{"compound": "AgMg5Sc4", "space_group": "P4/mmm, No. 123", "method": "r2SCAN meta-GGA", "net magnetic moment [μB per atom]": 0.00}
{"compound": "C12H14Cl2N6O4", "space_group": "P-1, No. 2", "method": "HSE06 hybrid DFT", "theoretical band gap [eV]": 3.61}
{"compound": "Ni4P2Ti", "space_group": "P4_2/mnm, No. 136", "method": "r2SCAN meta-GGA", "bulk modulus [GPa]": 208}
{"compound": "Au2CoF8", "space_group": "P2_1/c, No. 14", "method": "r2SCAN+U", "electron mass (at 26° from [101]) [m_e]": 0.95, "electron mass (at 11° from [10−1]) [m_e]": 2.1}